Computed values

formula; system; theory; nitrogen-oxygen distance in the activated complex (bond being broken) [angstrom]; magnitude of the imaginary vibrational wavenumber at the saddle point, slab kept rigid [cm⁻¹]; total net Bader charge of the adsorbed species in the TS geometry [e]; ZPE correction to E_a,fwd [eV]
adsorbed N₂O → adsorbed N₂ + adsorbed O on Ir(111) bearing 2.5 Me-amd ligands per nm²; 1.61 nm² cell, Me-amd: N,N'-dimethylacetamidinate; rev-vdW-DF2; 1.55; 397; -0.92; -0.03